{"formula": "amorphous SiO₂ surface with 4.1 OH groups per nm²", "case": "band of the Si-O stretch of OH bonded to Si (the lower in wavenumber of 2 such; one mode per cell) at the reacting site after the step O-H* + Hf(NEtMe)4 → O-Hf(NEtMe)3* + HNEtMe, computational cell 1.5 nm² in area", "xc": "r2SCAN+rVV10", "remark": "such values missed their lab check in r2SCAN+rVV10; one small patch, and a learned potential made the glass; the product may have lower forms", "harmonic vibrational wavenumber ν̃ [1/cm]": 931, "harmonic wavenumber after deuteration (H → D) [1/cm]": 932}